First-principles data

compound	case	method	remark	result
clean RuAl(110)	surface Ru atom (bonded to 6 Al and 4 Ru, and to Cl of the adsorbate; 0.1 Å above the adsorbate-free surface's top heavy atom; one of 4 alike) beside intact adsorbed ZrCl4, adsorbate coverage of 1.00 per nm²	PBEsol ΔSCF on r²SCAN+rVV10 geometries	its lab check passed, but had no case like this; its calibration, in a metal, may not carry over	core-level Ru 3d5/2 binding energy (from the Fermi level, calibrated to one measured line) 278.63 eV
bare Ru(0001) surface	surface Ru atom (bonded to 9 Ru, and to Ta of the adsorbate; level with the adsorbate-free surface's top heavy atom) beside intact adsorbed Ta(NMe2)5, adsorbate coverage of 0.99 per nm²	PBEsol ΔSCF on r²SCAN+rVV10 geometries	its lab check passed, but had no case like this; at best metastable, as a reacted form is lower	core-level Ru 3d5/2 binding energy (from the Fermi level, calibrated to one measured line) 279.50 eV; core-level Ru 3d5/2 binding-energy shift (relative to the substrate's own line) -0.49 eV